Crystal	Space group	Method	Result
InRh2As	P21/c	r²SCAN	average Bader volume per Rh atom 17.4 Å³; average Bader volume per In atom 17.9 Å³; average Bader volume per As atom 15.2 Å³
CaNbO2N	P21/c	r²SCAN	average Bader volume per Ca atom 11.6 Å³; average Bader volume per Nb atom 9.3 Å³; average Bader volume per O atom 12.8 Å³; average Bader volume per N atom 14.6 Å³
In6NiBa	P4/mmm	r²SCAN	average Bader volume per Ba atom 28.7 Å³; average Bader volume per Ni atom 17.5 Å³; average Bader volume per In atom 26.5 Å³
BaYAuSe3	Pnma	r²SCAN+rVV10	average Bader volume per Ba atom 26.5 Å³; average Bader volume per Y atom 14.9 Å³; average Bader volume per Au atom 22.6 Å³; average Bader volume per Se atom 32.6 Å³
NbSnS2	P-6m2	r²SCAN	average Bader volume per Sn atom 25.3 Å³; average Bader volume per Nb atom 13.2 Å³; average Bader volume per S atom 21.4 Å³
SrCa2MnCl8	P2/m	r²SCAN+U+rVV10	average Bader volume per Sr atom 18.8 Å³; average Bader volume per Ca atom 13.2 Å³; average Bader volume per Mn atom 11.6 Å³; average Bader volume per Cl atom 33.1 Å³
HfAc2CaO6	P21/c	r²SCAN	average Bader volume per Ca atom 11.1 Å³; average Bader volume per Ac atom 21.6 Å³; average Bader volume per Hf atom 9.8 Å³; average Bader volume per O atom 14.6 Å³
BiCuPd2	Fm-3m	r²SCAN	average Bader volume per Pd atom 17.5 Å³; average Bader volume per Cu atom 13.0 Å³; average Bader volume per Bi atom 19.5 Å³
AlCu6Si	Pmm2	r²SCAN	average Bader volume per Cu atom 12.4 Å³; average Bader volume per Al atom 7.0 Å³; average Bader volume per Si atom 13.3 Å³
C6H6ClCuNO3	P-1	r²SCAN+rVV10	average Bader volume per N atom 12.2 Å³; average Bader volume per H atom 4.6 Å³; average Bader volume per Cu atom 10.2 Å³; average Bader volume per C atom 9.5 Å³; average Bader volume per O atom 15.7 Å³; average Bader volume per Cl atom 26.6 Å³
CuNi4Sc5	P4/mmm	r²SCAN	average Bader volume per Sc atom 11.0 Å³; average Bader volume per Ni atom 20.6 Å³; average Bader volume per Cu atom 21.3 Å³
La3ScSe4	Cmmm	r²SCAN+rVV10	average Bader volume per La atom 23.3 Å³; average Bader volume per Sc atom 12.5 Å³; average Bader volume per Se atom 31.7 Å³
GaZnCu	F-43m	r²SCAN	average Bader volume per Cu atom 14.9 Å³; average Bader volume per Zn atom 14.8 Å³; average Bader volume per Ga atom 16.8 Å³
C15H12ClN3O5	P21	r²SCAN+rVV10	average Bader volume per C atom 9.4 Å³; average Bader volume per H atom 5.6 Å³; average Bader volume per O atom 15.8 Å³; average Bader volume per N atom 10.0 Å³; average Bader volume per Cl atom 31.1 Å³
Ca2Ag2RbF7	C2/m	r²SCAN	average Bader volume per Rb atom 26.6 Å³; average Bader volume per Ag atom 19.1 Å³; average Bader volume per Ca atom 11.5 Å³; average Bader volume per F atom 15.8 Å³
MoTi2	I4/mmm	r²SCAN	average Bader volume per Ti atom 12.8 Å³; average Bader volume per Mo atom 24.1 Å³
Zr2Mo3Co	R-3m	r²SCAN	average Bader volume per Zr atom 14.7 Å³; average Bader volume per Mo atom 19.3 Å³; average Bader volume per Co atom 16.0 Å³
LaRhAuAl2	P4/nmm	r²SCAN	average Bader volume per La atom 21.6 Å³; average Bader volume per Rh atom 25.5 Å³; average Bader volume per Au atom 34.5 Å³; average Bader volume per Al atom 8.6 Å³
Co8Y3LaP8	P4/mmm	r²SCAN	average Bader volume per La atom 20.6 Å³; average Bader volume per Y atom 13.7 Å³; average Bader volume per Co atom 11.3 Å³; average Bader volume per P atom 16.7 Å³
TiHSeCl	R3m	r²SCAN+rVV10	average Bader volume per Ti atom 8.7 Å³; average Bader volume per H atom 4.8 Å³; average Bader volume per Se atom 26.0 Å³; average Bader volume per Cl atom 23.4 Å³
UK3Cl6	P21/c	r²SCAN+U	average Bader volume per K atom 22.3 Å³; average Bader volume per U atom 21.7 Å³; average Bader volume per Cl atom 38.2 Å³
AlZnYCa	F-43m	r²SCAN	average Bader volume per Ca atom 14.3 Å³; average Bader volume per Y atom 18.9 Å³; average Bader volume per Zn atom 28.2 Å³; average Bader volume per Al atom 34.6 Å³
Cs3Eu4Cl12	Im-3	r²SCAN+rVV10	average Bader volume per Cs atom 39.9 Å³; average Bader volume per Eu atom 19.2 Å³; average Bader volume per Cl atom 35.6 Å³
V6O13	Fmmm	r²SCAN+U	average Bader volume per V atom 6.9 Å³; average Bader volume per O atom 13.2 Å³
FeMn4C2	C2	r²SCAN	average Bader volume per Mn atom 10.3 Å³; average Bader volume per Fe atom 10.5 Å³; average Bader volume per C atom 10.0 Å³
BaCaBi4O8	R3m	r²SCAN	average Bader volume per Ba atom 28.3 Å³; average Bader volume per Ca atom 12.2 Å³; average Bader volume per Bi atom 20.3 Å³; average Bader volume per O atom 16.9 Å³
Cs4GeO4	P-1	r²SCAN	average Bader volume per Cs atom 34.8 Å³; average Bader volume per Ge atom 8.3 Å³; average Bader volume per O atom 18.3 Å³
GaNb5Ge2	I4/mcm	r²SCAN	average Bader volume per Nb atom 15.8 Å³; average Bader volume per Ga atom 16.2 Å³; average Bader volume per Ge atom 19.2 Å³
Pd7Ca2P4	Pmn21	r²SCAN	average Bader volume per Ca atom 13.1 Å³; average Bader volume per Pd atom 17.5 Å³; average Bader volume per P atom 16.7 Å³
Tl2SrNb2O7	C2/m	r²SCAN+rVV10	average Bader volume per Tl atom 26.1 Å³; average Bader volume per Sr atom 15.6 Å³; average Bader volume per Nb atom 8.9 Å³; average Bader volume per O atom 13.3 Å³
BaMn2O8	Fddd	r²SCAN	average Bader volume per Ba atom 25.2 Å³; average Bader volume per Mn atom 6.7 Å³; average Bader volume per O atom 13.6 Å³
Zn2Ag2Ba3Sb4	P-3m1	r²SCAN+rVV10	average Bader volume per Ba atom 28.3 Å³; average Bader volume per Ag atom 25.8 Å³; average Bader volume per Zn atom 19.9 Å³; average Bader volume per Sb atom 39.2 Å³